Computed values

- ScReB4 (Cmmm, orthorhombic): r²SCAN net magnetic moment 0.00 μB per atom
- AgInTe2 (I-42d): r²SCAN net magnetic moment 0.00 μB per atom
- Zr2Rh2Pb (P4/mbm): PBEsol net magnetic moment 0.00 μB per atom
- Sr2NiMnO6 (P-3m1, trigonal): r²SCAN+U net magnetic moment 0.00 μB per atom
- Sr11Te9Cl4 (R-3m): r²SCAN+rVV10 net magnetic moment 0.00 μB per atom
- beryllium tungstate (I-4, tetragonal): rev-vdW-DF2 net magnetic moment 0.00 μB per atom
- NaAlGe2O6 (R3, rhombohedral): r²SCAN net magnetic moment 0.00 μB per atom
- RbAuCl3 (C2/m, monoclinic): HSE06 net magnetic moment 0.00 μB per atom
- scheelite-type strontium molybdate(VI): r²SCAN net magnetic moment 0.00 μB per atom
- YTa6Ru3 (P4/mmm, tetragonal): r²SCAN net magnetic moment 0.00 μB per atom
- CeZrSi2 (P21/m, monoclinic): r²SCAN net magnetic moment 0.00 μB per atom
- ordered BeTe0.5Se0.5 (I-42d, tetragonal): HSE06+D3 net magnetic moment 0.00 μB per atom
- tungsten(IV) telluride (Pmn21, orthorhombic): r²SCAN+rVV10 net magnetic moment 0.00 μB per atom
- Y3PbC (Pm-3m, cubic): r²SCAN+rVV10 net magnetic moment 0.00 μB per atom
- Ti4Re3HgBi (I4mm, tetragonal): r²SCAN+rVV10 net magnetic moment 0.00 μB per atom
- LuIrBi (F-43m, cubic): r²SCAN+rVV10 net magnetic moment 0.00 μB per atom
- LaCoSi2 (Cmcm): r²SCAN (remark: the magnetic order is undecided) net magnetic moment 0.00 μB per atom
- Ba8Pt3P3 (R3, rhombohedral): r²SCAN net magnetic moment 0.00 μB per atom
- ThGe2O6 (P-31m, trigonal): r²SCAN net magnetic moment 0.00 μB per atom
- Ca2Ge (Pnma): r²SCAN net magnetic moment 0.00 μB per atom
- NaBa2 (I4/mmm): PBE net magnetic moment 0.00 μB per atom
- RbScO2 (R-3m, rhombohedral): BEEF-vdW net magnetic moment 0.00 μB per atom
- LaRh6ZnGe3 (P-6m2): PBE net magnetic moment 0.00 μB per atom
- KHf2N3 (P-3m1, trigonal): r²SCAN net magnetic moment 0.00 μB per atom
- β-lithium orthophosphate: r²SCAN net magnetic moment 0.00 μB per atom
- LiTl3Cl6 (R-3, rhombohedral): r²SCAN+rVV10 net magnetic moment 0.00 μB per atom
- TlSn2Cl5 (I4/mcm): r²SCAN+rVV10 net magnetic moment 0.00 μB per atom
- KLiO (P4/nmm, tetragonal): HSE06+D3 net magnetic moment 0.00 μB per atom
- Ba2Sr2Cu15 (R-3m, rhombohedral): PBE net magnetic moment 0.00 μB per atom
- alpha-distrontium diphosphate: r²SCAN net magnetic moment 0.00 μB per atom
- HfTa2C3 (Immm, orthorhombic): r²SCAN net magnetic moment 0.00 μB per atom
- LaMo2Si2C (P4/mmm): r²SCAN net magnetic moment 0.00 μB per atom